DFT results

Compound	System	Functional	Remark	Result
elementary step Cu(hfac)(cod)* → Cu(cyclo[CCH<sub>2</sub>CH<sub>2</sub>CHCHCH<sub>2</sub>CH<sub>2</sub>CH])(hfac)* + H* on θ-CuAl<sub>2</sub>(001) (Al termination) precovered with 3.8 C<sub>2</sub>H<sub>5</sub>/nm²	1.83 nm² cell, cod: 1,5-cyclooctadiene, hfac: hexafluoroacetylacetonate	harmonic transition-state theory on RPBE//rev-vdW-DF2	the layer rearranges into a higher form than its reference, and a lower one may exist; an adsorbed state may be short-lived; it may split as it lands; the barrier may be too high, as the path starts above the reactants' lowest state; the surface itself rearranges; may be too fast, as any rise to the separated fragments isn't counted; the reactant is unbound in this method, so this means little	log₁₀ of the forward rate constant k<sub>f</sub> (s⁻¹) at 200 °C -6.4; log₁₀ of the forward rate constant k<sub>f</sub> (s⁻¹) at 300 °C -3.1; log₁₀ of the forward rate constant k<sub>f</sub> (s⁻¹) at 400 °C -0.8
reaction Co(acac)2* → Co(CH3C(O)CHC(CH2)O)(acac)* + H* on Si-terminated CoSi2(111) precovered with 16.1 Si per nm²	1.49 nm² cell, acac: acetylacetonate	harmonic transition-state theory on optB88-vdW//rev-vdW-DF2	the same calculation in rev-vdW-DF2 missed its lab check on clean surfaces' barriers; may be too fast, as any rise to the separated fragments isn't counted	log₁₀ of the forward rate constant k<sub>f</sub> (s⁻¹) at 200 °C 2.4; log₁₀ of the forward rate constant k<sub>f</sub> (s⁻¹) at 300 °C 4.1; log₁₀ of the forward rate constant k<sub>f</sub> (s⁻¹) at 400 °C 5.2; log10 of the fraction of gas-phase collisions with the surface that lead to reaction at 300 °C 0.0
surface reaction CHCHCCHCHCHO(ads) + O(ads) → CHCHCCHCHCO(ads) + OH(ads) on Rh(100)	-	harmonic transition-state theory on r2SCAN+rVV10//rev-vdW-DF2	the same calculation in rev-vdW-DF2 missed its lab check on barriers	lg(k<sub>f</sub>/s⁻¹) at 200 °C, site-normalised, unit coverages -0.1; lg(k<sub>f</sub>/s⁻¹) at 300 °C, site-normalised, unit coverages 2.2; lg(k<sub>f</sub>/s⁻¹) at 400 °C, site-normalised, unit coverages 3.8; log10 of the reverse rate constant in s⁻¹ at 300 °C, per site at unit coverages -1.2
RuO<sub>3</sub>(OH)* + H* → RuO<sub>3</sub>* + H<sub>2</sub>O* step on the (110) surface of RuAl with mixed Al/Ru termination	-	harmonic transition-state theory on rev-vdW-DF2	this method missed its lab check on barriers; the saddle is only one stage's, and another may be higher; DFT didn't follow the whole path	lg(k<sub>f</sub>/s⁻¹) at 200 °C, site-normalised, unit coverages -1.7; lg(k<sub>f</sub>/s⁻¹) at 300 °C, site-normalised, unit coverages 0.8; lg(k<sub>f</sub>/s⁻¹) at 400 °C, site-normalised, unit coverages 2.5; log10 of the reverse rate constant in s⁻¹ at 300 °C, per site at unit coverages 6.7
TiSi<sub>2</sub>(131) surface step SiH<sub>2</sub>OCH(CH<sub>3</sub>)<sub>2</sub>(ad) → SiHOCH(CH<sub>3</sub>)<sub>2</sub>(ad) + H(ad) (Strukturbericht C54, Si/Ti-terminated, cell edges a < b < c)	-	harmonic transition-state theory on r2SCAN+rVV10//rev-vdW-DF2	the same calculation in rev-vdW-DF2 missed its lab check on barriers	log₁₀ of the forward rate constant k<sub>f</sub> (s⁻¹) at 200 °C 5.8; log₁₀ of the forward rate constant k<sub>f</sub> (s⁻¹) at 300 °C 7.2; log₁₀ of the forward rate constant k<sub>f</sub> (s⁻¹) at 400 °C 8.2; log10 of the reverse rate constant in s⁻¹ at 300 °C, per site at unit coverages 7.6
the reaction Ir(cod)(Cp)* → Ir(cyclo[CCH2CH2CHCHCH2CH2CH])(Cp)* + H* on Ir(111) precovered with 1.2 (Cp) per nm²	1.61 nm² cell, cod: 1,5-cyclooctadiene	harmonic transition-state theory on rev-vdW-DF2	this method missed its lab check on clean surfaces' barriers; may be too fast, as any rise to the separated fragments isn't counted	log₁₀ of the forward rate constant k<sub>f</sub> (s⁻¹) at 200 °C 7.0; log₁₀ of the forward rate constant k<sub>f</sub> (s⁻¹) at 300 °C 8.0; log₁₀ of the forward rate constant k<sub>f</sub> (s⁻¹) at 400 °C 8.8
reaction MoCl<sub>4</sub>* + H* → MoCl<sub>3</sub>* + HCl* on Mo(321) precovered with 10.8 H per nm²	1.11 nm² cell	harmonic transition-state theory on optB88-vdW//rev-vdW-DF2	the same calculation in rev-vdW-DF2 missed its lab check on clean surfaces' barriers; an adsorbed state may be short-lived; it may split as it lands; the layer rearranges into a higher form than its reference, and a lower one may exist; only an estimate, as no saddle converged; may be too fast, as any rise to the separated fragments isn't counted	lg(k<sub>f</sub>/s⁻¹) at 200 °C, site-normalised, unit coverages -7.4; lg(k<sub>f</sub>/s⁻¹) at 300 °C, site-normalised, unit coverages -3.5; lg(k<sub>f</sub>/s⁻¹) at 400 °C, site-normalised, unit coverages -0.8
reaction Ru(acac)2(CO)2* + H* → Ru(acac)(CO)2* + Hacac* on Ru(0001) precovered with 7.5 H per nm²	1.59 nm² cell, Hacac: acetylacetone (enol), acac: acetylacetonate	harmonic transition-state theory on r2SCAN+rVV10//rev-vdW-DF2	the same calculation in rev-vdW-DF2 missed its lab check on clean surfaces' barriers; only an estimate, as no saddle converged; may be too fast, as any rise to the separated fragments isn't counted	lg(k<sub>f</sub>/s⁻¹) at 200 °C, site-normalised, unit coverages -0.8; lg(k<sub>f</sub>/s⁻¹) at 300 °C, site-normalised, unit coverages 2.1; lg(k<sub>f</sub>/s⁻¹) at 400 °C, site-normalised, unit coverages 4.2
the reaction Pt(acac)2* → Pt(CH3C(O)CHC(CH2)O)(acac)* + H* on Pt(111)	acac: acetylacetonate	harmonic transition-state theory on optB88-vdW//rev-vdW-DF2	the same calculation in rev-vdW-DF2 missed its lab check on barriers	log₁₀ of the forward rate constant k<sub>f</sub> (s⁻¹) at 200 °C 4.1; log₁₀ of the forward rate constant k<sub>f</sub> (s⁻¹) at 300 °C 5.5; log₁₀ of the forward rate constant k<sub>f</sub> (s⁻¹) at 400 °C 6.5; log10 of the reverse rate constant in s⁻¹ at 300 °C, per site at unit coverages 4.0; log10 of the fraction of gas-phase collisions with the surface that lead to reaction at 300 °C 0.0
formation of Al(CH<sub>3</sub>)<sub>2</sub>* and H* from AlH(CH<sub>3</sub>)<sub>2</sub>* on the Al/Ir-terminated IrAl(110) slab at an initial coverage of 15.6 Ir* per nm²	1.02 nm² cell	harmonic transition-state theory on RPBE//rev-vdW-DF2	a bond is so stretched that an adsorbate may be little more than its pieces; a pose with a barely broken bond is lower; an adsorbed state may be short-lived; it may split as it lands	log₁₀ of the forward rate constant k<sub>f</sub> (s⁻¹) at 200 °C 9.1; log₁₀ of the forward rate constant k<sub>f</sub> (s⁻¹) at 300 °C 9.9; log₁₀ of the forward rate constant k<sub>f</sub> (s⁻¹) at 400 °C 10.4
ZrBr<sub>4</sub>* + SiCl<sub>3</sub>* → ZrBr<sub>3</sub>* + SiBrCl<sub>3</sub>* over Si-terminated ZrSi<sub>2</sub>(021), with the axes ordered c < a < b	-	harmonic transition-state theory on r2SCAN+rVV10//rev-vdW-DF2	the same calculation in rev-vdW-DF2 missed its lab check on barriers; close to its periodic image, so may depend on the cell's size; only an estimate, as no saddle converged; further bonds break past the saddle	lg(k<sub>f</sub>/s⁻¹) at 200 °C, site-normalised, unit coverages -3.5; lg(k<sub>f</sub>/s⁻¹) at 300 °C, site-normalised, unit coverages -0.7; lg(k<sub>f</sub>/s⁻¹) at 400 °C, site-normalised, unit coverages 1.3; log10 of the reverse rate constant in s⁻¹ at 300 °C, per site at unit coverages 7.6
dissociation of adsorbed CH<sub>3</sub>CH(CH<sub>2</sub>)NCHCH into adsorbed CH<sub>3</sub>CH(CH)NCHCH and H on Ni/Si-terminated NiSi(010) (b < a < c setting)	-	harmonic transition-state theory on r2SCAN+rVV10//rev-vdW-DF2	the same calculation in rev-vdW-DF2 missed its lab check on barriers	log₁₀ of the forward rate constant k<sub>f</sub> (s⁻¹) at 200 °C -0.1; log₁₀ of the forward rate constant k<sub>f</sub> (s⁻¹) at 300 °C 2.2; log₁₀ of the forward rate constant k<sub>f</sub> (s⁻¹) at 400 °C 3.8; log10 of the reverse rate constant in s⁻¹ at 300 °C, per site at unit coverages 5.4